Calculated properties

Compound; Symmetry; System; Method; Remark; Electron effective mass [m_0]; lab value
tetragonal barium orthotitanate; I4/mmm, #139; -; DFT-r2SCAN; doubtful; 0.71; -
GdCuSTe; R-3m; +1% uniaxial strain along [0001]; DFT-r2SCAN; doubtful; 0.47; -
cubic HfAu3NaTe4; P-43m, #215; -; TPSS; -; 0.14; -
B3 beryllium telluride; -; +1.6% biaxial strain in the (111) plane, other dimensions held; DFT-r2SCAN; -; 0.37; -
tetragonal HgZnCuBSe4; I-4, #82; +1% uniaxial strain along [100], other dimensions held; DFT-HSE06; -; 0.12; -
triclinic TaAgLi2SeS3; P1, #1; -; DFT-r2SCAN; doubtful; 3.87; -
trigonal CuYTe2; P-3m1, #164; -; DFT-r2SCAN; -; 0.41; -
orthorhombic HfBa2STe2Se; Immm, #71; -; MS-PBEl; -; 0.27; -
trigonal bismuth telluride; P-3m1, #164; -; mBEEF; -; 0.13; Bi2Te3 (tetradymite, R-3m): electron mass = 0.58 m_e (density-of-states)
triclinic C8H26Al2N4; P-1, #2; at 1.5 GPa; rVV10; -; 1.08; -
tetragonal Rb2GeClBr5; I4mm, #107; +2.4% biaxial strain in the (001) plane, other dimensions held; MGGAC; -; 0.58; -
monoclinic SrSi4O9; C2, #5; -; BLYP; -; 0.61; -